DFT results

Calculations on monoclinic C13H12O2S2 (space group P21) with r2SCAN+rVV10 shifted to the HSE06 gap yield a static index of refraction (electronic only) of 1.89, an electronic dielectric constant of 3.59, a n(589 nm) of 1.97, an optical anisotropy Δn in the long-wavelength limit of 0.162, a refractive-index anisotropy at 589 nm of 0.201 and an Abbe number of 14.
With r2SCAN, we obtain for MnPt5P (space group P4/mmm) a size of the spin moment per manganese atom with spin-orbit interaction included of 4.19 Bohr magnetons, a size of the spin moment per platinum atom with spin-orbit interaction included of 0.10 Bohr magnetons and a total spin mag. moment incl. SO coupling of 4.67 μB per formula unit.
Calculations on tetragonal ZrPd9Cu2 (space group P4/mmm) with r2SCAN yield a ρλ product along the least favorable axis of 13.7 ×10⁻¹⁶ Ω m².
With r2SCAN shifted to the HSE06 gap, we obtain for monoclinic YCuSe2 (space group P2/m) a 589 nm refractive index for polarization 21° off the c-axis of 3.18, a b-axis refractive index at 589 nm of 3.36 and a refractive index at 589 nm in a direction 19° from the a axis of 3.45.
Calculations on orthorhombic Ba4Sb2SiSe11 (space group Cmc21) with r2SCAN+rVV10 yield a Se 4p orbital occupancy per atom of 4.8 and an occupied Se 4p band center relative to the valence band maximum of -2.48 eV.
Calculations on tetragonal ScZrCo2 (space group P4/mmm) with r2SCAN yield a Sc local moment of -0.30 Bohr magnetons, a Zr local moment of -0.32 Bohr magnetons and a Co local moment of 1.31 Bohr magnetons.
With r2SCAN+U, we obtain for Sr11LaFe6Mo6O36 (space group P1) a shortest Mo–O bond length of 1.88 Å, a shortest Fe–O bond length of 1.92 Å, a shortest La–O bond length of 2.46 Å and a shortest Sr–O bond length of 2.50 Å.
With r2SCAN shifted to the HSE06 gap, we obtain for tetragonal Ba2PdIrO6 (space group I4/m) a static index of refraction (electronic only) of 3.21, an electronic dielectric constant of 10.3, a n(589 nm) of 4.26, an optical anisotropy Δn in the long-wavelength limit of 0.986, a refractive-index anisotropy at 589 nm of 2.536 and a direct optical absorption onset E_onset at 1 μm⁻¹ of 1.54 eV.
With r2SCAN+U, we obtain for triclinic KMnAs2O7 (space group P-1) an EFG Vzz (Mn) of -3.60 ×10²¹ V/m², an EFG asymmetry parameter η at the Mn site of 0.10, an unsigned quadrupole coupling constant (QCC) of Mn of 28.7 MHz and a highest-frequency Mn NQR line of 8.60 MHz.
With HSE06, we obtain for CsMg2Zn2P3 (space group Pmmm) a calculated direct band gap of 1.81 eV and a bandgap calculated with spin–orbit coupling (SOC) of 1.79 eV.
Calculations on monoclinic Ce3As2N2 (space group C2/m) with r2SCAN yield an average net Bader charge per Ce atom of 1.85 e, an average net Bader charge per As atom of -1.30 e and an average net Bader charge per N atom of -1.48 e.
Calculations on MoIr5 (space group Cmmm) with r2SCAN yield a spectral extent of optical hyperbolicity of 0.00 eV and an average interband contribution to Im(ε) in the 800–2500 nm range of 89.